Simulation summary

When Sb occupying an interfacial Si site in the coincidence-matched Si-terminated CoSi<sub>2</sub>(111)/Ti(0001) heterostructure (Γ = 1/0.86 atoms/nm², 7:12 interface supercell, twisted by 10.9°, Ti lattice strained -2.2% and -2.2%) is calculated with RPBE (remark: not checked against measurements; an idealized interface, with no sites tried inside the Ti; the partner has distorted; the interface was relaxed in a higher electronic state), the segregation energy from a substitutional site in bulk CoSi2 (negative if bound) (most stable site) is -0.53 eV. When Mo incorporated on the Si sublattice where Si-terminated CoSi<sub>2</sub>(111) meets N-terminated WC-type TaN(0001) in a coincidence lattice (Si-site substitutional solute 0.4 Å off the interface plane, 1 solute per 0.86 nm², 7:12 surface-cell ratio, 10.9° in-plane rotation, TaN under -2.2% and -2.2% strain) is calculated with r2SCAN (remark: not checked against measurements; an idealized interface, with no sites tried inside the TaN; a lower structure may exist; the clean interface may be only metastable; the solute relaxes over 1 Å off that site), the segregation energy from a substitutional site in bulk CoSi2 (negative if bound) is -0.49 eV. We ran r2SCAN on Cl substituting for Co at the coincidence interface of Si-terminated CoSi2(111) with N-terminated wurtzite AlN(000-1) (substituting on the most compressed Co site, one solute atom per 1.10 nm², matched at 9:13 surface cells, rotated by 13.9°, AlN strained by 0.7% and 0.7%) (remark: not checked against measurements; an idealized interface, with no sites tried inside the AlN; may depend strongly on the coverage) and found that its segregation energy from a substitutional site in bulk CoSi2 (negative if bound) is -0.31 eV. We ran r2SCAN on a Cl_Si substitutional defect at the Σ5 (310)[001] symmetric tilt GB in CoSi<sub>2</sub> (fluorite) (Si-site substitution at the site of greatest compression, GB area per solute 0.89 nm²) (remark: not checked against measurements; the solute relaxes over 1 Å off that site) and found that its segregation energy from a substitutional site in bulk CoSi2 (negative if bound) is -0.07 eV.